| Crystal | Functional | Remark | Result |
|---|---|---|---|
| interstitial H in amorphous In2O3 (in cells of 150 atoms) | HSE06 + transition-state theory with r2SCAN prefactors | a learned potential made the glass; the activation energy is too high, to judge by measurements on In-Ga-Zn oxides | std. dev. over samples of the defect's diffusion activation energy, q = +1, 100–400 °C 0.14 eV |
| oxygen vacancy in amorphous Ga–Zn–O (Ga:Zn = 1:5) | HISS + transition-state theory with r2SCAN prefactors | a learned potential made the glass; not checked against measurements | std. dev. over samples of the defect's diffusion activation energy, q = +2, 100–400 °C 0.13 eV |